First-principles data

Within rev-vdW-DF2, the band of the umbrella of GeH3 bonded to Ge (one mode per cell) at the reacting site after the step GeH4(g) → GeH3* + H* (at neighbouring atoms of two dimers in one row (bare Ge and bare Ge)) on bare silicon (001) surface with a 2×1 reconstruction (2.4 nm² per periodic cell) (remark: not checked against measurements; the product may have lower forms) is found to have a surface-normal component of the infrared intensity per cell of 110 km/mol.
The band of the O-H stretch of weakly hydrogen-bonded OH bonded to two Al and Hf (2 modes per cell) at the reacting site after the step O-H* + O-HfCl3* → (O)2HfCl2* + HCl (earlier: HfCl4 binds at O-H and loses Cl as HCl) on hydroxylated (0001) surface of α-Al₂O₃ at a bridging OH coverage of 15.3 nm⁻² (1.4 nm² per periodic cell) was studied in rev-vdW-DF2 (remark: not checked against measurements; the product may have lower forms), where its surface-normal component of the infrared intensity per cell equals 41 km/mol.
Within DFT-PBEsol, the band of the twist of CH2 bonded to C and N (2 modes per cell) at the reacting site after the step O-H* + O-Hf(NEtMe)3* → (O)2Hf(NEtMe)2* + HNEtMe (earlier: Hf(NEtMe)4 binds at O-H and loses NEtMe as HNEtMe) on amorphous SiO₂ surface carrying 4.1 × 10¹⁴ OH/cm² (1.5 nm² per periodic cell) (remark: not checked against measurements; one small patch, and a learned potential made the glass; the product may have lower forms; rough, from few k-points) is found to have an integrated IR absorption intensity per cell, summed over both in-plane polarisations of 10 km/mol.
Within r²SCAN+rVV10, the band of the O-H stretch of hydrogen-bonded OH bonded to two Hf (one mode per cell) at the reacting site after the step O-H* + O-HfCl3* → (O)2HfCl2* + HCl (earlier: HfCl4 binds at O-H and loses Cl as HCl) on OH-covered monoclinic HfO₂(-111) (2.3 terminal OH nm⁻², 2.3 bridging OH nm⁻²) (1.3 nm² per periodic cell) (remark: not checked against measurements; the product may have lower forms) is found to have a surface-normal component of the infrared intensity per cell of 27 km/mol.